Relaxed structures from a DFT study of atomic Ru adsorbed on Ru/Si-terminated CsCl-type RuSi(110) precovered with 14.4 Ru per nm²

They can include metastable forms and reference structures, such as a clean host or a free molecule. Learned potentials proposed many of the starting structures, and made any amorphous part.

A slab (Ru47Si32), relaxed in rev-vdW-DF2 with the first 32 atoms held:
79
Lattice="10.1525 0 0 -3.3842 9.5719 0 0 0 22.5" pbc="T T F"
Ru 0.846 1.196 6
Si 3.384 1.196 6
Ru 5.922 1.196 6
Si 8.46 1.196 6
Si 0 3.59 6
Ru 2.538 3.59 6
Si 5.076 3.59 6
Ru 7.614 3.59 6
Ru -0.846 5.982 6
Si 1.692 5.982 6
Ru 4.23 5.982 6
Si 6.768 5.982 6
Si -1.692 8.375 6
Ru 0.846 8.375 6
Si 3.384 8.375 6
Ru 5.922 8.375 6
Si 0 0 8.072
Ru 2.538 0 8.072
Si 5.076 0 8.072
Ru 7.614 0 8.072
Ru -0.846 2.393 8.072
Si 1.692 2.393 8.072
Ru 4.23 2.393 8.072
Si 6.768 2.393 8.072
Si -1.692 4.786 8.072
Ru 0.846 4.786 8.072
Si 3.384 4.786 8.072
Ru 5.922 4.786 8.072
Ru -2.538 7.179 8.072
Si 0 7.179 8.072
Ru 2.538 7.179 8.072
Si 5.076 7.179 8.072
Ru 0.848 1.197 10.115
Ru 5.912 1.198 10.098
Si 8.475 1.192 10.119
Si -0.037 3.578 10.12
Ru 2.543 3.58 10.098
Si 5.074 3.586 10.097
Ru 7.601 3.588 10.105
Ru -0.846 5.986 10.134
Si 1.684 5.994 10.119
Ru 4.233 5.97 10.105
Si 3.386 8.337 10.12
Ru 0.846 8.377 10.115
Ru 5.926 8.376 10.134
Si 3.36 1.162 10.154
Si 6.769 5.983 10.183
Si -1.701 8.362 10.165
Ru 7.544 0.008 12.115
Ru 9.309 2.355 12.15
Ru 0.878 4.722 12.115
Ru 2.502 7.168 12.149
Ru 2.544 0.008 12.151
Si 5.059 0.009 12.23
Si 1.707 2.38 12.231
Ru 4.246 2.416 12.172
Si 6.804 2.459 12.169
Si 3.435 4.842 12.17
Ru 5.906 4.763 12.2
Ru 7.597 7.154 12.187
Si 0.039 0.019 12.373
Si 0.005 7.222 12.373
Si -1.554 4.921 12.532
Si 5.158 7.354 12.53
Ru 6.088 1.234 14.104
Ru 2.518 3.758 14.104
Ru 0.972 1.346 14.229
Ru 7.646 3.471 14.182
Ru 4.108 5.973 14.182
Ru 0.947 8.543 14.229
Ru 8.564 0.819 14.339
Ru 1.301 5.954 14.338
Ru 3.503 1.363 14.437
Ru -0.028 3.803 14.38
Ru 6.619 5.771 14.433
Ru -1.151 6.509 14.414
Ru 6.519 8.263 14.414
Ru 3.595 8.421 14.381
Ru 4.989 3.466 14.459

A slab (Ru47Si32), relaxed in rev-vdW-DF2 with the first 32 atoms held:
79
Lattice="10.1525 0 0 -3.3842 9.5719 0 0 0 22.5" pbc="T T F"
Ru 0.846 1.196 6
Si 3.384 1.196 6
Ru 5.922 1.196 6
Si 8.46 1.196 6
Si 0 3.59 6
Ru 2.538 3.59 6
Si 5.076 3.59 6
Ru 7.614 3.59 6
Ru -0.846 5.982 6
Si 1.692 5.982 6
Ru 4.23 5.982 6
Si 6.768 5.982 6
Si -1.692 8.375 6
Ru 0.846 8.375 6
Si 3.384 8.375 6
Ru 5.922 8.375 6
Si 0 0 8.072
Ru 2.538 0 8.072
Si 5.076 0 8.072
Ru 7.614 0 8.072
Ru -0.846 2.393 8.072
Si 1.692 2.393 8.072
Ru 4.23 2.393 8.072
Si 6.768 2.393 8.072
Si -1.692 4.786 8.072
Ru 0.846 4.786 8.072
Si 3.384 4.786 8.072
Ru 5.922 4.786 8.072
Ru -2.538 7.179 8.072
Si 0 7.179 8.072
Ru 2.538 7.179 8.072
Si 5.076 7.179 8.072
Ru 0.821 1.215 10.116
Si 3.384 1.179 10.122
Ru 5.908 1.206 10.132
Si 0.001 3.599 10.132
Ru 2.56 3.574 10.142
Si 5.094 3.596 10.123
Ru 7.64 3.565 10.113
Ru -0.836 5.974 10.094
Si 1.684 5.979 10.132
Ru 4.204 6 10.117
Ru 0.877 8.359 10.113
Ru 5.908 8.386 10.096
Si 8.45 1.175 10.157
Si 6.773 5.996 10.168
Si -1.704 8.367 10.168
Si 3.401 8.393 10.157
Ru 2.578 0.045 12.086
Ru 5.894 4.735 12.086
Ru 7.599 7.191 12.1
Ru 7.615 0.001 12.161
Ru -0.832 2.429 12.185
Si 1.678 2.375 12.216
Ru 4.262 2.371 12.223
Ru 0.822 4.804 12.153
Si 3.396 4.805 12.216
Si 8.42 4.846 12.25
Ru 2.51 7.155 12.185
Si 6.778 2.385 12.286
Si -0.069 7.197 12.25
Si 5.125 7.164 12.304
Si -3.353 9.532 12.305
Si 1.703 9.565 12.286
Ru 2.485 3.627 14.099
Ru 7.524 3.716 14.148
Ru -0.837 5.976 14.147
Ru 0.696 8.419 14.149
Ru 1.037 1.127 14.155
Ru 6.088 1.079 14.241
Ru 4.358 5.826 14.155
Ru 5.84 8.434 14.168
Ru -0.052 3.531 14.418
Ru 1.73 6.051 14.418
Ru 3.54 1.326 14.47
Ru 5.008 3.402 14.468
Ru 8.7 1.461 14.553
Ru 3.214 8.062 14.553
Ru 4.244 9.563 16.021

A slab (Ru46Si32), relaxed in rev-vdW-DF2 with the first 32 atoms held:
78
Lattice="10.1525 0 0 -3.3842 9.5719 0 0 0 22.5" pbc="T T F"
Ru 0.846 1.196 6
Si 3.384 1.196 6
Ru 5.922 1.196 6
Si 8.46 1.196 6
Si 0 3.59 6
Ru 2.538 3.59 6
Si 5.076 3.59 6
Ru 7.614 3.59 6
Ru -0.846 5.982 6
Si 1.692 5.982 6
Ru 4.23 5.982 6
Si 6.768 5.982 6
Si -1.692 8.375 6
Ru 0.846 8.375 6
Si 3.384 8.375 6
Ru 5.922 8.375 6
Si 0 0 8.072
Ru 2.538 0 8.072
Si 5.076 0 8.072
Ru 7.614 0 8.072
Ru -0.846 2.393 8.072
Si 1.692 2.393 8.072
Ru 4.23 2.393 8.072
Si 6.768 2.393 8.072
Si -1.692 4.786 8.072
Ru 0.846 4.786 8.072
Si 3.384 4.786 8.072
Ru 5.922 4.786 8.072
Ru -2.538 7.179 8.072
Si 0 7.179 8.072
Ru 2.538 7.179 8.072
Si 5.076 7.179 8.072
Ru 0.839 1.2 10.126
Ru 5.907 1.198 10.109
Si 8.479 1.207 10.117
Si -0.037 3.596 10.122
Ru 2.545 3.576 10.109
Ru 7.606 3.577 10.099
Ru -0.832 5.975 10.103
Si 1.696 6.003 10.117
Ru 4.221 5.971 10.1
Si 3.403 8.344 10.122
Ru 0.852 8.37 10.126
Ru 5.911 8.386 10.103
Si 3.363 1.167 10.165
Si 5.098 3.62 10.155
Si 6.764 5.976 10.156
Si -1.698 8.367 10.159
Ru 7.586 0.038 12.107
Ru 0.892 4.771 12.107
Ru 7.611 7.175 12.09
Ru 2.543 0.006 12.176
Ru -0.848 2.416 12.167
Si 1.688 2.365 12.2
Ru 4.236 2.401 12.191
Si 6.792 2.455 12.209
Si 3.436 4.829 12.21
Ru 5.922 4.784 12.165
Ru 2.561 7.185 12.166
Si 1.668 9.558 12.199
Si 10.147 0.007 12.365
Si 0.009 7.177 12.365
Si -1.653 4.922 12.586
Si 5.192 7.26 12.584
Ru 6.054 1.106 14.096
Ru 2.409 3.684 14.096
Ru 0.924 1.348 14.198
Ru 7.511 3.434 14.247
Ru 4.118 5.834 14.247
Ru 0.965 8.499 14.197
Ru 8.567 0.892 14.335
Ru -0.122 3.978 14.347
Ru 1.369 5.981 14.335
Ru -1.247 6.611 14.318
Ru 6.648 8.207 14.318
Ru 3.792 8.391 14.348
Ru 3.486 1.34 14.443
Ru 4.968 3.436 14.465
